Computed values

CCSD(T)//ωB97X-D3(BJ) run on gas-phase dissociative ionization e⁻ + GeH(OMe) → Ge(OMe) + H⁺ + 2 e⁻ (remark: not checked against measurements) finished: 0 K thermochemical limit for the reaction = 16.53 eV